LaCo₅P₃ (Cmcm, no. 63) | r2SCAN + SOC | magnetocrystalline anisotropy constant 0.016 MJ/m³ | magneto-crystalline anisotropy energy E_MCA 0.0023 meV per magnetic atom | anisotropy field 0.12 T | magnetic hardness parameter κ 0.43 | BH_max limit 20 kJ/m³
Ac₂MgIrO₆ (P2₁/c, no. 14), 193Ir Mössbauer spectrum | r²SCAN | Ir Mössbauer ΔE_Q -4.21 mm/s | EFG V_zz (Ir) -27.3 ×10²¹ V/m² | Ir quadrupolar asymmetry parameter η_Q 0.09
RbKCrO3 (P-1) | r2SCAN + SOC | Cr orbital moment for magnetization along [0.08 −0.83 1] -0.028 μB | Cr orbital moment for magnetization along [1 −0.77 −0.50] -0.027 μB
Sc₂Fe₃Ga (R3̄m, no. 166) | r2SCAN + SOC | magnetocrystalline anisotropy constant 0.72 MJ/m³ | magneto-crystalline anisotropy energy E_MCA 0.14 meV per magnetic atom
Mn(CO₃)(SO₄) (P2₁/m, no. 11) | r2SCAN + SOC | Mn orbital moment for magnetization along [1 0 0.15] -0.018 μB | Mn orbital moment for magnetization along [−0.21 0 1] -0.015 μB
Mn2TiO6 (C2/m) | r2SCAN+U+rVV10 | Néel temperature 48 K | maximum magnon velocity v_max 1.6 km s⁻¹ | magnon velocity (minimum) 0.31 km s⁻¹
BaMgAu₂Ga₂ (P3̄m1, no. 164), 197Au Mössbauer spectrum | r²SCAN | Au Mössbauer ΔE_Q 1.14 mm/s | EFG V_zz (Au) 10.7 ×10²¹ V/m² | Au quadrupolar asymmetry parameter η_Q 0.00
Ce₂NHCl₂ (Ibam, no. 72) | r²SCAN | EFG V_zz (N) -0.82 ×10²¹ V/m² | N quadrupolar asymmetry parameter η_Q 0.62 | magnitude of C_Q(N) 0.408 MHz | max. NQR freq. (N) 0.369 MHz | EFG V_zz (H) -0.034 ×10²¹ V/m² | H quadrupolar asymmetry parameter η_Q 0.11
CaRh₃O₄ (Pm3̄n, no. 223) | r²SCAN | spin-wave stiffness 293 meV Å² | A_ex 1.4 pJ/m
CoRhSb₂ (P3̄m1, no. 164) | r2SCAN + SOC | Co orbital moment for magnetization along [−0.46 −0.91 1] 0.043 μB | Rh orbital moment for magnetization along [−0.46 −0.91 1] 0.005 μB | m_orb(Co) for M ∥ a 0.055 μB
Na₂MgIrO₄ (P2/m, no. 10) | r²SCAN | EFG V_zz (Ir) 14.3 ×10²¹ V/m² | Ir quadrupolar asymmetry parameter η_Q 0.81
InGa₃As₄ (P4̄3m, no. 215), point defect V_{As} | HSE06 | ε(0/+) − E_v 0.73 eV | E_c − ε(0/+) 0.26 eV | ε(−/0) − E_v 0.79 eV | E_c − ε(−/0) 0.21 eV
V₂Rh₆Ir (C2/m, no. 12), 193Ir Mössbauer spectrum | r²SCAN | Ir Mössbauer ΔE_Q -1.58 mm/s | EFG V_zz (Ir) -10.2 ×10²¹ V/m² | Ir quadrupolar asymmetry parameter η_Q 0.14
NaCl₂F₈ (C2/c, no. 15) | r²SCAN | minimum chlorine–fluorine bond distance d_min 1.70 angstrom | minimum sodium–fluorine bond distance d_min 2.30 angstrom
ScF3 (Pm-3m), O on F's site | r2SCAN with HSE06 band edges | ε(+/2+) − E_v 1.12 eV
L10 NiCu | r²SCAN | Curie temperature T_C 76 K
Ti2Ir (Cmcm), 193Ir Mössbauer spectrum | r²SCAN | Ir Mössbauer ΔE_Q 1.93 mm/s | EFG V_zz (Ir) 12.5 ×10²¹ V/m² | Ir quadrupolar asymmetry parameter η_Q 0.09
C16H12F3NO3 (P-1) | r2SCAN+rVV10 shifted to the HSE06 gap | theoretical absorption onset energy minus bandgap 0.06 eV
EuPtAl₂Ge (I4mm, no. 107) | r²SCAN | magnitude of C_Q(Ge) 2.56 MHz | max. NQR freq. (Ge) 0.425 MHz
CoRhPt (C2/m, no. 12) | r²SCAN | EFG V_zz (Co) 2.59 ×10²¹ V/m² | Co quadrupolar asymmetry parameter η_Q 0.28 | magnitude of C_Q(Co) 26.3 MHz | max. NQR freq. (Co) 5.58 MHz | Rh quadrupolar asymmetry parameter η_Q 0.23
Sr₂Au₄Zn₂Ga (I4/mmm, no. 139) | r²SCAN | magnitude of C_Q(Au) 358 MHz | max. NQR freq. (Au) 179 MHz
Mg₂Co₃Zn (R3̄m, no. 166) | r2SCAN + SOC | magnetocrystalline anisotropy constant 1.70 MJ/m³ | magneto-crystalline anisotropy energy E_MCA 0.29 meV per magnetic atom | anisotropy field 7.6 T | magnetic hardness parameter κ 2.60 | BH_max limit 63 kJ/m³
Ba₂ScSbO₆ (Fm3̄m, no. 225), point defect La_{Ba}, growth conditions giving the lowest defect formation energy | r2SCAN with HSE06 band edges (remark: further charges may be stable) | ΔE_f(q = +1) with the Fermi energy at the VBM -2.67 eV
RaLaCo₂O₅ (C2/m, no. 12) | r²SCAN | spin-wave stiffness 438 meV Å² | A_ex 1.4 pJ/m